DFT results

crystal	case	method	remark	result
polar orthorhombic ZrO2	Ba_{Zr}	r2SCAN meta-GGA	this charge state isn't settled	Bader charge on Ba for defect charge state q = 0 1.56 e
fluorite CaF2	Ba_{Ca}	r2SCAN meta-GGA	-	Bader charge on Ba for defect charge state q = 0 1.68 e; Bader charge on Ba for defect charge state q = -1 1.24 e